DFT results

formula	system	method	remark	total Bader charge of the molecule [e]	fraction of the gas-phase spin moment remaining localized on the molecule	bond distance within the molecule [Å]	maximum atomic displacement of the glass [Å]	host strain energy [eV]
amorphous As2Se3	one triplet O2 molecule, at one cell's bottleneck, centred 2.22 Å from the nearest atom of the undisturbed glass, closest contact O to As 2.83 Å, at the transition state	r²SCAN+rVV10	a learned potential made the glass; the search can miss sites where the gas takes an electron or reacts; what the saddle joins is unconfirmed; one of the path's saddles is unconfirmed, so the barrier may be too low; the top is approximate, as no saddle converged	-0.20	0.92	1.240	1.17	0.47